Computed values

Formula	Space group	System	Functional	Lowest optical phonon frequency at Γ (imaginary shown as negative) [cm^-1]
CsCl-type AgMg	-	-1.5% [110] uniaxial strain	EAM (force field)	223.4
Al₂BiTiO₆	R32, no. 155	-	MACE-MPA-0 (machine-learned potential)	-244.6